Formula & Symmetry & Theory & Energy separation to the next valence band of the same spin [eV] \\
\hline
Ag2HgNpO6 & P-1 & r2SCAN meta-GGA & 0.09 \\
Zn4MnSe5 & P3m1 & r2SCAN meta-GGA & 0.11 \\
Na3Cr2P3S12 & P21/c & r2SCAN meta-GGA & 0.00 \\
GdO4PrRb2 & P-3m1 & r2SCAN meta-GGA & 0.01 \\
Br6KLaPu & P-31c & r2SCAN+rVV10 & 0.00 \\
AgF4Sr & I4_1/a & r2SCAN meta-GGA & 0.72 \\
Cl6CsHgV & C2 & r2SCAN+U+rVV10 & 0.01 \\
C2H8Cl3CuN & C2/c & r2SCAN+rVV10 & 0.00 \\
Br6Cs2InV & Fm-3m & r2SCAN+U+rVV10 & 0.60 \\
Cl6Rb2Tc & I4/mmm & r2SCAN+rVV10 & 0.14 \\
CaF5Pd & Immm & r2SCAN meta-GGA & 1.50 \\
Br4CrK2 & P4/mmm & r2SCAN+U+rVV10 & 0.00 \\
Ba3O7V2 & I4/mmm & r2SCAN+U & 0.01 \\
NbTcO4 & I41md & r2SCAN meta-GGA & 0.37 \\
BaCu(SeO4)2 & P-1 & r2SCAN meta-GGA & 0.57 \\
Ba2CoH6Li & P-3m1 & r2SCAN meta-GGA & 0.80 \\